DFT results

* HfZrMo, (100) slab, thickness t ≈ 8 Å: DFT (r2SCAN) average DOS within approximately ±0.2 eV of the Fermi level 1.251 states/eV per atom
* SrAgIn2 in No. 166, (11-20) slab, film 9.3 angstroms in thickness: DFT (LDA) average DOS within approximately ±0.2 eV of the Fermi level 0.550 states/eV per atom
* Ag7Cu3 in No. 123, (101) slab, film 8.4 angstroms in thickness: SOGGA average DOS within approximately ±0.2 eV of the Fermi level 0.341 states/eV per atom
* Ba4Ag2O in No. 11, (100) slab, film 14.6 angstroms in thickness: DFT (PBEsol) average DOS within approximately ±0.2 eV of the Fermi level 0.696 states/eV per atom
* Ti2Co2Al in No. 127: DFT (r2SCAN) average DOS within approximately ±0.2 eV of the Fermi level 0.773 states/eV per atom
* La3Au2Si4 in No. 12: hybrid DFT (HSE06) average DOS within approximately ±0.2 eV of the Fermi level 0.383 states/eV per atom
* BaCu2P4 in No. 70, (010) slab, film 12.6 angstroms in thickness: DFT (PBEsol) average DOS within approximately ±0.2 eV of the Fermi level 0.151 states/eV per atom
* W3Mo2 in No. 69, (010) slab, film 8.9 angstroms in thickness: optB88-vdW (remark: doubtful) average DOS within approximately ±0.2 eV of the Fermi level 0.859 states/eV per atom